Computed values

[r2SCAN+SOC] Mg8LaSb6 [R-3], (10-11) surface, 13.3 Å film: work function φ = 3.8 eV
[HSE12] (010)-oriented Se2TeZn3 surface [Cc], 12.3 Å film: calculated direct gap E_g,dir = 2.876 eV
[LDA] Rh, substitutional Si dopant, 1 in 27: density of states within about 0.4 eV of the Fermi energy = 1.330 states/eV per atom
[r²SCAN] (110)-oriented Ga5PtRh4 surface [P4/mmm], 4.1 Å film: work function φ = 4.8 eV
[r²SCAN] LaInO [P4/nmm], (100) surface, 8.1 Å film: average nearest-neighbor distance = 2.537 Å, distance between the top and bottom atomic planes of the slab = 6.120 Å, shortest interatomic contact = 2.269 Å
[optPBE-vdW] InGaAlP3 [Pm], Si substituting for Ga (site 1 of 2), 1 in 4 (remark: doubtful): ΔE_sub = 1.4 eV
[r²SCAN] AgAl2LiSe4 [I-4], Sn substituting for Al (site 2 of 2), 1 in 8: cell spin magnetic moment = 1 μ_B, maximum site-projected spin moment = 0.171 μ_B
[HSE06] Ba2MgF6 [I4/mmm], (100) surface, 8.0 Å film: surface energy = 0.4 J/m2
[r2SCAN+rVV10] MgCrO3 [R-3], Sc substituting for Cr, 1 in 8 (remark: doubtful: it includes the strain energy of another functional's geometry): ΔE_sub = -3.0 eV
[r²SCAN] NbO8Ti3 [Pmm2], neutral Ti-site vacancy (site 2 of 3), 24-atom cell (remark: doubtful: a missing or small moment may come from starting with too little spin, or none): density of states within about 0.4 eV of the Fermi energy = 0.657 states/eV per atom
[LDA+SOC] ClSbTe [P3m1], sheet, 1 layer: effective mass of electrons = 0.14 m0
[GGA-PBEsol] FeSi [Pm-3m], Cu substituting for Si, 1 in 16: ΔE_sub = 1.2 eV
[LDA] (100)-oriented Br3PbTl surface [Cmcm], 8.7 Å film (remark: doubtful: it includes the strain energy of another functional's geometry): surface energy = 0.3 J/m2
[LDA] Au2GaLa2 [P4/mbm]: density of states within about 0.2 eV of the Fermi energy = 0.754 states/eV per atom
[MVS] AlC2SbZr4 [P-6m2], neutral Sb-site vacancy, 32-atom cell: density of states within about 0.4 eV of the Fermi energy = 0.428 states/eV per atom
[HSE06] CHf2N2Zr [Immm]: calculated energy gap = 0.0 eV